Calculated properties

Ru(CO)5 on Ru(0001) was studied in RPBE//rev-vdW-DF2 (remark: the same calculation in rev-vdW-DF2 missed its lab check on binding energies; a ligand is bound by another atom than usual; some starts fell apart, so it may be short-lived), where its adsorption free energy in the harmonic approximation at 200 °C and 10 Pa equals -0.66 eV, its adsorption free energy in the harmonic approximation at 300 °C and 10 Pa equals -0.34 eV and its adsorption free energy in the harmonic approximation at 400 °C and 10 Pa equals -0.02 eV.
A surface Hf atom (bonded to 5 O and N, and to F of the adsorbate; 1.2 Å below the adsorbate-free surface's top heavy atom) beside reacted HF (split into F (on Hf) and H (on N)) on aminated m-HfO2(001) surface with bridging NH2 and bridging OH coverages of 3.8 and 3.8 nm⁻², respectively (0.95 nm⁻² coverage) was studied in PBEsol ΔSCF on r2SCAN+rVV10 geometries (remark: its lab check passed, but had no case like this; the surface is metastable, as it has a lower form; other products may be lower; less sure for a transition metal in a compound), where its XPS chemical shift of Hf 4f7/2 from the substrate component equals 0.08 eV.
Within r2SCAN, an O atom (bonded to 2 Ga and 1 Zn; 3.84 Å from the defect) at an O vacancy with one H 3.5 Å away (charge -1; as H on metal; the missing O was bonded to 3 In and 1 Ga; the metals nearest to the vacant site are In at 1.6 Å, In at 1.8 Å, In at 2.2 Å, Zn at 3.5 Å and Ga at 3.6 Å) in amorphous InGaZnO4 (remark: such values missed their lab check; a learned potential made the glass; metals trap two of the electrons, and in HSE06 such forms are almost never as stable as charge +1) is found to have a NQCC C_Q for ¹⁷O of 6.02 MHz and a quadrupolar asymmetry of 0.03.
Within HSE06 ΔSCF, an O atom (bonded to 2 Si at 1.61 to 1.62 Å with an angle of 130°; 3.0 Å from the defect's centre; 1.8 Å into the amorphous Si2N2O from the interface) at a Si dangling bond (backed by three Si) with added F (charge 0; 0.3 Å into the Si from the interface) in a stack of Si(001)–Si2N2O interface (remark: atoms' shifts narrowly missed their lab check; one small model of the interface) is found to have an oxygen 1s binding energy minus its average over the interior of the amorphous Si2N2O lacking the defect of 0.47 eV.
The reaction O-Ti(OiPr)3* + H2O → O-Ti(OH)(OiPr)2* + iPrOH (co-reactant's ligand exchange; following O-H* + Ti(OiPr)4 → O-Ti(OiPr)3* + iPrOH; the grafted Ti is bonded to one O and two OH of the surface) on (0001) surface of α-Al2O3, hydroxylated with 15.3 bridging OH per nm² (slab area 1.37 nm² per cell) was studied in transition-state theory on HSE06-D3(BJ)//r2SCAN+rVV10 (remark: r2SCAN+rVV10 missed its lab check on barriers), where its log10 of the rate constant (s⁻¹) for reaction from the adsorbed state at 300 °C equals 2.3 and its log10 of the rate constant (s⁻¹) for reaction from the adsorbed state at 400 °C equals 3.8.
The point defect Ba_Zn in zinc-blende ZnS in F-43m, cubic was studied in DD-RSH-CAM (remark: a charge may not be stable), where its (2+/1+) level relative to the valence band maximum equals 0.61 eV, its (2+/1+) level's depth below the conduction band minimum equals 3.49 eV, its (1+/0) level relative to the valence band maximum equals 0.69 eV and its (1+/0) level's depth below the conduction band minimum equals 3.40 eV.
Within RPBE, Ge solute at the Σ3 (112)[1-10] STGB in fcc Cu (one segregated atom for every 0.63 nm² of boundary) (remark: the same calculation in r2SCAN missed its lab check) is found to have a solute segregation energy to the lowest-energy site from a substitutional site in bulk Cu (negative if bound) of -0.09 eV.
A free-standing 1.19 nm thick (111) film of Ag in Fm-3m, cubic (slab of 5 atomic layers, ordered N adlayer (6.9 atoms/nm²) on the top surface) was studied in RPBE on rescaled r2SCAN geometries (remark: functionals differ widely on its moments), where its DOS at E_F per conductor atom equals 0.341 states/(eV atom).